[r²SCAN] calcium orthostannate (Ca2SnO4) in Pbam, No. 55, Na_{Sn} defect, 1 of 4 replaced: net spin moment of the cell = 3 μB
[optB86b-vdW+U] ferric chloride (FeCl3) in P1, No. 1, Te_{Cl} defect (site 3 of 6), 1 of 24 replaced: net spin moment of the cell = 1 μB, largest spin moment on one atom = 3.983 μB
[PBEsol] BaV3O8 (barium vanadium oxide) in P21/m, No. 11, Zn_{V} defect (site 3 of 3), 1 of 12 replaced: net spin moment of the cell = 1 μB, largest spin moment on one atom = 0.308 μB
[MGGAC] PdTl2ClBr3 in Amm2, No. 38, Va_{Br}^{0} defect (site 2 of 2), periodic cell with 28 atoms: net spin moment of the cell = 0.997 μB, largest spin moment on one atom = 0.784 μB
[LDA] Pb3O4 in Pbam, Fe substituting for Pb (site 2 of 2), 1 in 12: net spin moment of the cell = 4.011 μB, largest spin moment on one atom = 3.626 μB
[r²SCAN] BeLa3LuS7 (beryllium lanthanum lutetium sulfide) in P63, No. 173, Br_{S} defect (site 1 of 3), 1 of 14 replaced (remark: doubtful: the moment doesn't fit the electron count, so bands are partly filled on this k-mesh): net spin moment of the cell = 0.501 μB, largest spin moment on one atom = 0.147 μB
[PBEsol] CsLaPbF6 in P3, neutral F interstitial, 27-atom cell: net spin moment of the cell = 1 μB, largest spin moment on one atom = 0.203 μB
[HISS] tricobalt nitride (Co3N) in P6322, No. 182, Al_{Co} defect, 1 of 18 replaced (remark: doubtful: the k-mesh, or the interpolation on it, may be too coarse): net spin moment of the cell = 30 μB, largest spin moment on one atom = 2.171 μB
[r²SCAN] Ag4Cl3Br in I-42m, No. 121, Te_{Cl} defect (site 2 of 2), 1 of 12 replaced (remark: doubtful): net spin moment of the cell = 0.333 μB, largest spin moment on one atom = 0.096 μB
[PBEsol] MgSc2SnN4 (magnesium scandium tin nitride) in Pmm2, No. 25, Va_{Sc}^{0} defect (site 2 of 2), periodic cell with 32 atoms (remark: doubtful: the moment doesn't fit the electron count, so bands are partly filled on this k-mesh): net spin moment of the cell = 2.599 μB, largest spin moment on one atom = 0.465 μB
[WC] Mo2TlO2Cl7 in P-1, No. 2, Mo_{i}^{0} defect, periodic cell with 24 atoms (remark: doubtful: the moment doesn't fit the electron count, so bands are partly filled on this k-mesh): net spin moment of the cell = 4.271 μB, largest spin moment on one atom = 1.931 μB
[PBEsol] CuZn3InS5 (copper zinc indium sulfide) in P1, No. 1, Cl_{S} defect (site 2 of 10), 5% Cl doping (remark: doubtful: the moment doesn't fit the electron count, so bands are partly filled on this k-mesh): net spin moment of the cell = 0.750 μB, largest spin moment on one atom = 0.168 μB
[r2SCAN+rVV10] Cr4CoGaS8 in F-43m, P substituting for S (next to 1 Co and 3 Cr), 1 in 32: net spin moment of the cell = 57 μB, largest spin moment on one atom = 2.947 μB
[vdW-DF-cx] CdI2-type silicon disulfide, vanadium replacing silicon, 1 of 9 replaced: net spin moment of the cell = 1 μB, largest spin moment on one atom = 1.019 μB
[PBEsol] SnGeSi6 in Pmm2, No. 25, Va_{Si}^{0} defect (site 3 of 6), periodic cell with 32 atoms (remark: doubtful): net spin moment of the cell = 0.132 μB, largest spin moment on one atom = 0.020 μB
[GAM] BaNiO3 in P63mc, Al substituting for Ni, 1 in 6: net spin moment of the cell = 0.989 μB, largest spin moment on one atom = 0.089 μB